We ran r2SCAN on HgSc2Se2Te2 in C2 (biaxial ε_∥ = +3%, (001) plane) (remark: without LO-TO splitting) and found that its top optical phonon is 271 cm-1.

We ran HSE06 on KSr3Zn2 in P4mm and found that its calculated band gap is 0.0 eV.

When MoW2N6 in C222 is calculated with optB88-vdW, the hole mass (harmonic mean over directions) is 0.735 m_e and the energy of mixing from WN2 and MoN2 in the P6422 structure is 2.582 meV/atom.

We ran r2SCAN on Cd2Pb2STe3 in P3m1 and found that its volume is 38 Å³/atom.

When Hf2ZnN in R-3m (biaxial ε_∥ = -2.4%, (0001) plane) is calculated with HSE06, the lowest optical phonon at the zone centre (negative if imaginary) is 117.4 cm⁻¹.

We ran PBEsol on Mo2IrNi in P4/mmm and found that its elastic Debye temperature is 458.0 K.

We ran BLYP on Li2GeS3 in Imm2 and found that its lowest optical phonon at the zone centre (negative if imaginary) is 101.2 cm⁻¹.

We ran HSE06 on VIr2Zn in P4/mmm (pressure: 4 GPa) and found that its lowest optical phonon at the zone centre (negative if imaginary) is 78.98 cm⁻¹.